Simulation summary

crystal & space group & method & result \\
\hline
Mg3Cu2Al & Fd-3m & DFT-r2SCAN & enthalpy of formation -0.2 eV atom⁻¹ \\
Cs11La13N2Se18S5 & Pm, #6 & DFT-HSE06 & calculated smallest valence-to-conduction band separation at the same k-point 2.18 eV \\
Bi2Po & P21/m, #11 & r2SCAN+rVV10 & net spin moment 0.0 μ_B/atom \\
SrTh3N4(01-18) slab & R-3m, #166 & DFT-r2SCAN & work function Φ 2.2 eV \\
HfBeC & P63/mmc, #194 & DFT-r2SCAN & net spin moment 0.0 μ_B/atom \\
CuMgF6 & P-1, #2 & r2SCAN+rVV10 & rigidity modulus 33 GPa; Young modulus 82 GPa \\
Gd3ZrO5N(221) slab & Cmc21, #36 & DFT-r2SCAN & surface energy σ 1.2 J m⁻² \\
CeThO4(112) slab & I41/amd, #141 & DFT-r2SCAN & surface energy σ 0.9 J m⁻² \\